DFT results

r2SCAN+rVV10 run on Ta2Si (No. 140), arsenic-on-silicon substitution, 1-in-8 replacement finished: substitution energy = 0.88 eV
DFT-LDA run on InGa3Se4 (No. 156), phosphorus-on-selenium substitution (site 4 of 4), 1-in-16 replacement (remark: doubtful: it includes the strain energy of another functional's geometry) finished: substitution energy = 1.22 eV
GGA-PBE run on Hg2SSe (No. 156), chlorine-on-selenium substitution (site 2 of 3), 1-in-9 replacement finished: substitution energy = -0.42 eV
PET-MAD-S 1.6 (machine-learned potential) run on Pt8In2As (No. 123), lead-on-indium substitution, 1-in-8 replacement finished: substitution energy = 1.35 eV
WC run on Si6CGe5 (No. 25), boron-on-silicon substitution (site 2 of 4), 1-in-12 replacement (remark: doubtful: it includes the strain energy of another functional's geometry) finished: substitution energy = 1.58 eV
DFT-LDA run on Al2BAs3 (No. 156), germanium-on-arsenic substitution (next to 1 B), 1-in-12 replacement (remark: doubtful: it includes the strain energy of another functional's geometry) finished: substitution energy = 1.36 eV
RPBE run on InGaPAs (Cm), Si substituting for P (next to 3 Ga and 1 In), 1 in 8 (remark: doubtful: it includes the strain energy of another functional's geometry) finished: substitution energy = 1.32 eV
GGA-PBEsol run on CrNiSe2 (No. 164), nitrogen-on-selenium substitution, 1-in-18 replacement finished: substitution energy = 0.91 eV
WC run on CuAu-ordered InGaP2 (No. 115), magnesium-on-indium substitution, 1-in-8 replacement (remark: doubtful: it includes the strain energy of another functional's geometry) finished: substitution energy = 0.12 eV
DFT-LDA run on SiSe2 (No. 15), phosphorus-on-selenium substitution, 1-in-24 replacement (remark: doubtful: it includes the strain energy of another functional's geometry) finished: substitution energy = 1.64 eV
PET-MAD-S 1.6 (machine-learned potential) run on GaB2P3 (No. 156), silicon-on-phosphorus substitution (next to 1 B), 1-in-12 replacement finished: substitution energy = 1.54 eV
GGA-PBEsol run on tetragonal BaO2 (I4/mmm), Na substituting for Ba, 1 in 8 finished: substitution energy = 4.00 eV
MACE-MPA-0 (machine-learned potential) run on MnS (R-3m), Se substituting for S, 1 in 14 finished: substitution energy = 0.44 eV
rev-vdW-DF2 run on SnSi3 (No. 115), bismuth-on-tin substitution, 1-in-8 replacement (remark: doubtful: it includes the strain energy of another functional's geometry) finished: substitution energy = 1.15 eV
GGA-PBE run on TiNbC2 (No. 166), boron-on-carbon substitution, 1-in-14 replacement finished: substitution energy = 0.47 eV
GGA-PBEsol run on rock-salt InP, carbon-on-phosphorus substitution, 1-in-16 replacement (remark: doubtful) finished: substitution energy = 3.28 eV